Computed values

At the HSE06 level, melt-quenched amorphous silicon aluminum oxynitride (Al/(Si+Al) = 0.38, N/(N+O) = 0.18) (remark: a learned potential made the glass) shows a calculated gap with tail states of 4.794 eV.

At the r2SCAN level, melt-quenched amorphous O-Sc (40 at.% Sc, balance O) (remark: a learned potential made the glass) shows a calculated gap with tail states of 4.20 eV.

According to HSE06, amorphous Si59Al41 oxynitride with 22% N (remark: a learned potential made the glass) has a calculated gap with tail states of 4.707 eV.

At the r2SCAN level, melt-quenched amorphous lanthanum silicon titanium oxynitride (Si/(La+Si+Ti) = 0.37, Ti/(La+Si+Ti) = 0.05, N/(N+O) = 0.17) (remark: a learned potential made the glass) shows a calculated gap with tail states of 3.101 eV.

According to HSE06, melt-quenched amorphous Si0.74Al0.18La0.08O1.87 (remark: a learned potential made the glass) has a calculated gap with tail states of 5.755 eV.

At the HSE06 level, melt-quenched amorphous Si0.52Al0.37Sc0.11O1.76 (remark: a learned potential made the glass) shows a calculated gap with tail states of 5.357 eV.

According to HSE06, amorphous Al63Si37 oxynitride with 20% N (remark: a learned potential made the glass) has a calculated gap with tail states of 4.552 eV.

At the HSE06 level, melt-quenched amorphous Si0.56Al0.44O1.78 (remark: a learned potential made the glass) shows a calculated gap with tail states of 5.827 eV.